DFT results

Q: What does GGA-PBEsol give for the Pt impurity on the (111) surface of Cu (copper) (space group Fm-3m) (Pt substituting for an edge Cu atom of the close-packed B-type step (triangular microfacet) on unreconstructed vicinal (332), terrace width 11.7 Å, one Pt per 7.6 Å of step) (remark: converged only to about 0.04 eV)?
A: The work-function shift Δφ with respect to the clean surface is 0.15 eV.